Compound	Space group	System	Functional	Result
SrZnSn2(010) surface	P21/m	4.5 Å thin film	DFT-PBEsol	work function 4.09 eV
ScMnSi	P4/nmm	-	DFT-r2SCAN	elastic constant C13 64.64 GPa; elastic constant C33 210.2 GPa; elastic constant C44 77.43 GPa; largest spin moment on one atom 2.590 μB; Poisson's ratio (Hill average) 0.228; longitudinal speed of sound in a polycrystal 7.069 km/s